Simulation summary

| Crystal | Symmetry | Case | Functional | Result |
|---|---|---|---|---|
| CaIn2O4 | Fd-3m | - | r²SCAN | lowest optical phonon at the zone centre (negative if imaginary) 94.32 cm⁻¹ |
| B1 indium nitride | - | +1% axial strain along [111] at fixed cross-section | LDA | lowest optical phonon at the zone centre (negative if imaginary) 278.0 cm⁻¹ |
| In6NP4As | R3, no. 146 | +2% biaxial (0001) strain at constant perpendicular cell length | r²SCAN | lowest optical phonon at the zone centre (negative if imaginary) 56.60 cm⁻¹ |
| AuCd-type NbPt | - | +1.6% uniaxial deformation along [001] | HSE06 | lowest optical phonon at the zone centre (negative if imaginary) 79.68 cm⁻¹ |
| MoSSe | Cm, no. 8 | under biaxial strain of +2.25% in the (100) plane | HSE06+D3(BJ) | lowest optical phonon at the zone centre (negative if imaginary) 123.6 cm⁻¹ |
| Cd3Zn4Se7 | R3m, no. 160 | - | r²SCAN | lowest optical phonon at the zone centre (negative if imaginary) 21.17 cm⁻¹ |
| SrCaSb2O4Cl2 | Amm2, no. 38 | - | r²SCAN | lowest optical phonon at the zone centre (negative if imaginary) 93.30 cm⁻¹ |
| Ba2Au2CoO2Se2 | I4/mmm, no. 139 | - | PBEsol | lowest optical phonon at the zone centre (negative if imaginary) -51.19 cm⁻¹ |
| Cd4SSeTe2 | I-42m, no. 121 | - | r²SCAN | lowest optical phonon at the zone centre (negative if imaginary) 40.33 cm⁻¹; mean lattice thermal conductivity at 300 K 4.231 W/(m K); lattice thermal conductivity across the c axis at 300 K 4.471 W/(m K); lattice thermal conductivity along the c axis at 300 K 3.752 W/(m K); mean lattice thermal conductivity at 300 K with a single isotope of each element 4.283 W/(m K) |
| MgCdZnS3 | R3m | - | SevenNet-0 (machine-learned potential) | lowest optical phonon at the zone centre (negative if imaginary) 49.10 cm⁻¹ |
| Y3PdAg2 | P-3m1 | - | PBEsol | lowest optical phonon at the zone centre (negative if imaginary) 42.39 cm⁻¹; resistivity from phonons at 300 K (in the basal plane) 20.16 μΩ cm; resistivity from phonons at 300 K (along c) 23.04 μΩ cm; electron-phonon coupling constant λ 0.383; electrons' mean free path at 300 K 6.401 nm |
| MgZn5S2Se4 | Cm, no. 8 | - | PBEsol | lowest optical phonon at the zone centre (negative if imaginary) 47.74 cm⁻¹; mean electronic relative permittivity 6.434; long-wavelength refractive index (mean over directions) 2.537 |